Simulation summary

Q: What does MEAM (force field) give for PdCu5 (space group C2/m) (-0.8% biaxial strain in the (010) plane)?
A: The mean atomic volume is 12.0 Å³/atom.

Task: estimate the PBEsol result for CdMnTe2 (space group Cm).
Answer: mean atomic volume 31.7 Å³/atom